Ho6MnBi2 (space group P-62m); r2SCAN+rVV10; magnitude of the Ho spin magnetic moment with spin-orbit coupling, excluding 4f moments 0.33 μB; magnitude of the Mn spin magnetic moment with spin-orbit coupling, excluding 4f moments 3.66 μB; net spin magnetic moment with spin-orbit coupling, excluding 4f moments 1.06 μB per formula unit